Computed values

GdRh<sub>3</sub>Hg<sub>3</sub>Ge<sub>4</sub> (P-6m2) by PBE+U → maximum local spin moment 6.930 μB